{"compound": "Sb2Se3S", "space_group": "Cm", "method": "TM", "remark": "doubtful: it includes the strain energy of another functional's geometry", "energy of mixing from SbSe2 and SbS2 in the C2/m structure [meV/atom]": -1.268}